Computed values

DFT-PBEsol gives LiTaNb₂O₈ (P1̄) (remark: doubtful) an electron effective mass of 2.11 electron masses.

hybrid DFT (HSE06) predicts that a (112̄0) slab of BeZnTe₂ (P3m1) (10.3 Å thick film) has an ionization energy of 5.75 eV.

r²SCAN+rVV10 gives RhMn₂NiSe₈ (C2/m) (remark: not the ground state) a bulk modulus of 48 GPa.

AM05 predicts that K substituting for Ca (6-fold site) in Ca4PdO6 (R-3c) (1 in 16) (remark: doubtful: it includes the strain energy of another functional's geometry) has a substitution energy of 4.99 eV.

r²SCAN-L predicts that a Na atom occupying a Sr lattice site (Na(Sr)) in SrAg₅ (F4̄3m) (1-in-4 replacement) (remark: doubtful: it includes the strain energy of another functional's geometry) has a substitution energy of 0.77 eV.

r²SCAN+D3(BJ) predicts that a P atom occupying a S lattice site (P(S)) in Ga₄Se₃S (C2/m) (1-in-4 replacement) has a lattice constant a of 32.03 Å, a lattice constant b of 3.732 Å, a lattice constant c of 6.466 Å, a mean distance from the doped site to its 3 nearest neighbours of 2.309 Å and a change in volume per atom of -0.601 %.

HISS gives a (110) slab of Fr₂NaInF₆ (Fm3̄m) (12.7 Å thick film) a calculated smallest direct gap of 7.788 eV.

GLLB-SC gives CdHg₂SeTe₂ (C2) a calculated band gap of 2.04 eV.

DFT-PBEsol gives Sc₂Au₆In (C2/m) a formation energy of -0.60 eV per atom.

hybrid DFT (HSE06) predicts that a (112̄0) slab of BaCdOPo (P6₃mc) (4.5 Å thick film) has a surface energy of 0.25 J/m².

hybrid DFT (HSE06) predicts that the (110) surface of Ru2CuAl3 (P4/mmm) (8.6 Å film) has a density of states within about 0.2 eV of the Fermi level of 0.323 states/eV per atom.

DFT-PBEsol gives a (100) slab of CaNiSi₃ (I4mm) (4.0 Å thick film) a work function of 4.21 eV.

r²SCAN+rVV10 gives a neutral Sr vacancy (site 2 of 2) in Sr3VN3 (Cmcm) (28-atom cell) a net spin moment of the cell of 2 μB and a largest spin moment on one atom of 0.497 μB.

DFT (r2SCAN) predicts that MoW₂Al₃O₁₂ (C2/m) (remark: doubtful: the cell and its end members may not have kept one structure) has an energy of mixing from WAlO4 and MoAlO4 in the Cmmm structure of -23.36 meV/atom.

DFT (r2SCAN) gives a neutral Mg-on-Ir antisite in MgIr2In (P4/mmm) (32-atom cell) a density of states within about 0.4 eV of the Fermi level of 0.277 states/eV per atom.

DFT-PBEsol predicts that Y₂AlCo₃ (R3̄m) has a formation energy of -0.31 eV per atom.

DFT (r2SCAN) gives a neutral vacancy on the Rb sublattice (V(Rb)) in RbPbAs (P6₃mc) (relative to the pure elements, supercell of 24 atoms) a formation energy of 1.95 eV.

optB88-vdW gives a neutral Ga-on-Al antisite (site 1 of 2) in InGa5Al2Sb8 (P1) (32-atom cell, from the pure elements) (remark: doubtful: it includes the strain energy of another functional's geometry) a formation energy of 0.28 eV.

DFT (r2SCAN) gives Ba₃Ca₄ (I4/mmm) a density of states within about 0.2 eV of the Fermi level of 1.213 states/eV per atom.

DFT (r2SCAN) predicts that a neutral vacancy on the Ga sublattice (V(Ga)) in LaScGa₂ (Fm3̄m) (cell size N_atoms = 32) has a density of states within about 0.4 eV of the Fermi level of 0.591 states/eV per atom.

DFT (r2SCAN) predicts that a neutral Sc antisite on the Li site (Sc(Li)) in LiSc₂NbN₄ (Fmm2) (relative to the pure elements, supercell of 32 atoms) (remark: doubtful) has a formation energy of -2.39 eV.

r²SCAN+D3(BJ) predicts that a (100) slab of In₃Al₂PAs₄ (Imm2) (4.1 Å thick film) has an ionization energy of 5.47 eV.

r²SCAN+rVV10+SOC gives HfTi₃Cu₂ (P4mm) a density of states within about 0.4 eV of the Fermi level of 0.640 states/eV per atom.

DFT (LDA) gives a neutral vacancy on the Y sublattice (V(Y)) in Y₃IrRhPtZn₃ (P3) (relative to the pure elements, supercell of 27 atoms) (remark: doubtful: it includes the strain energy of another functional's geometry) a formation energy of 4.89 eV.

hybrid DFT (HSE06) gives Ir substituting for Rh in Hf3Rh2In3 (P-62m) (1 in 6) a density of states within about 0.4 eV of the Fermi level of 0.344 states/eV per atom.

DFT (LDA) gives YNi₂SiP (I4mm) a density of states within about 0.4 eV of the Fermi level of 0.485 states/eV per atom.

optB86b-vdW gives BaCu4P2 (C2/m) a density of states within about 0.2 eV of the Fermi level of 0.368 states/eV per atom.

HSEsol predicts that a (110) slab of LaYAgZn (F4̄3m) (15.5 Å thick film) has a work function of 3.24 eV.

MACE-MPA-0 (machine-learned potential) predicts that a neutral S vacancy (site 1 of 3) in Ge8S3Se4Te (Cm) (48-atom cell, from the pure elements) has a formation energy of 1.38 eV.

DFT (LDA) predicts that a (110) slab of C54 TiSi₂ (6.2 Å thick film) (remark: doubtful: it includes the strain energy of another functional's geometry) has a surface energy of 2.30 J/m².

DFT (r2SCAN) predicts that a (112̄0) slab of Zr₂AgZn₆ (P6/mmm) (7.6 Å thick film) has a surface energy of 1.54 J/m².

DFT-PBEsol predicts that neutral interstitial Hg (Hgᵢ) in BaHgSnS₄ (Ama2) (relative to the pure elements, supercell of 28 atoms) has a formation energy of 0.55 eV.